Calculated properties

GaAs (001) (clean, c(4x4) alpha phase), reaction In(CH3)3(g) → In(CH3)2* + CH3* (dissociative adsorption; In(CH3)2 goes to the As atom and CH3 to the Ga atom) at the two atoms of one dimer (bare Ga and bare As), at the center dimer of a dimer block, 1.28 nm² supercell | HSE06-D3(BJ)//r2SCAN+rVV10 (remark: not checked against measurements) | reaction energy (from the separated reactants to the product): -2.08 eV